{"compound": "(10-1)-oriented monoclinic BrNdS surface", "space_group": "P2₁/c, #14", "system": "terminated by Br over Nd, from the bulk band edges", "method": "r²SCAN+rVV10", "remark": "4f levels left out", "CBM depth below vacuum [eV]": 3.23}
{"compound": "monoclinic B₂MgO₅Sr", "space_group": "P2₁/c, #14", "system": "excess electron self-trapped as a small polaron", "method": "r2SCAN meta-GGA", "self-trapping energy [eV]": 0.75, "level depth from the CBM (E_CBM − E) [eV]": 3.27, "strain energy of the distorted lattice [eV]": 2.52, "hopping activation energy Ea [eV]": 0.75}
{"compound": "orthorhombic O₃SnSr", "space_group": "Pnma, #62", "system": "vacancy on the oxygen sublattice (VO), crystallographic site 4c, frac. coords. [0.49, 0.25, 0.57]", "method": "r²SCAN with HSE06 band edges", "remark": "further charges may be stable", "photoluminescence linewidth at room temperature for recombination of a valence-band hole with the defect in charge state +1 [eV]": 0.60}
{"compound": "HgZnS2", "space_group": "P-4m2", "system": "(100) surface, ending in ZnS over HgS, from the bulk band edges", "method": "HSE06 hybrid DFT", "CBM depth below vacuum [eV]": 4.61}
{"compound": "C6H6O4", "space_group": "P21/m", "system": "(10-2) surface, ending in half a plane of H over H (out of CH), C (out of C2O), O (out of H2O), O (out of C2H2O), C2H2 (out of C2H2O), 2 H (out of H2O), CO (out of C2O), C (out of CH), CO, half a plane of H and CO, from the bulk band edges", "method": "HSE06 hybrid DFT", "valence band maximum below the vacuum level [eV]": 7.88}
{"compound": "triclinic AlBa₂Se₅Y", "space_group": "P-1, #2", "system": "magnesium atom occupying an yttrium lattice site (MgY)", "method": "r²SCAN+rVV10 with HSE06 band edges", "spectral width of the emission at room temperature (e⁻ capture, initial q = 0) [eV]": 0.49}
{"compound": "(001)-oriented tetragonal AlCuPt₂ surface", "space_group": "P4/mmm, #123", "system": "terminated by CuAl over 2 Pt", "method": "r2SCAN meta-GGA", "work function Φ [eV]": 4.07}
{"compound": "Y3MnGaS7", "space_group": "P63", "system": "(10-10) surface, ending in half a plane of Mn over S", "method": "r2SCAN meta-GGA", "displacement of surface manganese atoms away from the middle of the slab [Å]": -0.33}
{"compound": "(110)-oriented tetragonal AlCuS₄Zn₂ surface", "space_group": "I-42m, #121", "system": "terminated by CuAlS₂ over Zn₂S₂, from the bulk band edges", "method": "HSE06 hybrid DFT", "CBM depth below vacuum [eV]": 3.22}
{"compound": "orthorhombic Ba₂InSbSe₅", "space_group": "Cmc2₁, #36", "system": "tin atom occupying an antimony lattice site (SnSb)", "method": "HSE06 hybrid DFT", "remark": "By its imaginary polar vibration the perfect crystal would distort at 0 K, and these numbers are for the undistorted form", "(+1/-1) defect level above the top of the valence band [eV]": 0.68, "(+1/-1) defect level below the bottom of the conduction band [eV]": 0.80}
{"compound": "hexagonal RbMgF3", "space_group": "P63/mmc", "system": "Sr on Rb's site, site 2b at 0 0 0.25, in the growth that favours it most", "method": "r²SCAN with HSE06 band edges", "remark": "further charges may be stable", "midgap formation energy [eV]": -2.04}
{"compound": "(100)-oriented MgCu4Sn-type MgNi₄Y surface", "system": "terminated by a half-occupied layer of Y over 2 Ni", "method": "r2SCAN meta-GGA", "work function Φ [eV]": 3.16}
{"compound": "hexagonal La2O3", "space_group": "P-3m1", "system": "vacancy of O next to interstitial H", "method": "HSE06 hybrid DFT", "(-2/-3) defect level above the top of the valence band [eV]": 4.94, "(-2/-3) defect level below the bottom of the conduction band [eV]": 0.37}
{"compound": "(010)-oriented orthorhombic CaGa₂S₄ surface", "space_group": "Fddd, #70", "system": "terminated by S over 2 Ca, from the bulk band edges", "method": "HSE06 hybrid DFT", "CBM depth below vacuum [eV]": 2.28}
{"compound": "(001)-oriented orthorhombic Dy₂S₅Zr surface", "space_group": "Pnma, #62", "system": "terminated by S over 3 S", "method": "r2SCAN meta-GGA", "remark": "4f levels left out", "mean in-plane tensile surface stress [N/m]": 2.3}
{"compound": "BiSc6S4", "space_group": "Cmcm", "system": "(001) surface, ending in half a plane of Sc over S, Sc, S and Sc", "method": "r2SCAN meta-GGA", "work function Φ [eV]": 2.26}